Computed values

Compound & Space group & Case & Functional & Remark & Result & experiment \\
\hline
In2Ga2Sb3P & R3m & +1% biaxial strain in the (0001) plane & PET-OMat-S (machine-learned potential) & - & E(ε) − E(0) 1.593 meV per atom; average of the two in-plane principal stresses (tension taken as positive) 0.841 GPa & - \\
Ni₈CN & P4/mmm & FM & PBEsol & doubtful: it includes the strain energy of another functional's geometry & formation energy 0.13 eV atom⁻¹ & - \\
HZO (HfZrO₄) & Cmmm & +2% uniaxial deformation along [001] & HSE06@PBE & - & calculated minimum direct energy gap 5.556 eV & - \\
germanium dioxide (GeO₂) & P6₃/mmc & - & PBEsol & - & crystallographic density D_x 2.779 g/cm3; average nearest-neighbor distance ⟨d_NN⟩ 1.719 Å; a-axis length 5.614 Å; lattice parameter c 9.164 Å; average nearest-neighbor distance at the 4-coordinate Ge site 1.719 Å & GeO2 (phase not stated): density 4.228 g/cm³ (given as specific gravity) \\
B4 magnesium sulfide & - & initialized in the wurtzite phase & PBEsol & - & calculated energy band gap 3.31 eV & - \\
In₄Se₃S & P3m1 & - & LDA & doubtful: it includes the strain energy of another functional's geometry & formation energy -0.50 eV atom⁻¹ & - \\
SnGeTe₂ & Cm & - & PBEsol & - & atomic volume 28.4 Å³/atom & - \\
In₃Au & Fm3̄m & - & PBEsol & - & density of states within about 0.2 eV of the Fermi energy 0.398 states/eV per atom & - \\